Computed values

ordered CdSe0.5Te0.5 [R3m, #160] by DFT (LDA) => frequency of the lowest Γ-point optical mode (negative values denote imaginary frequencies) 30.17 cm-1
CuPt-ordered Ga0.5Al0.5As by DFT-PBE => frequency of the lowest Γ-point optical mode (negative values denote imaginary frequencies) 66.63 cm-1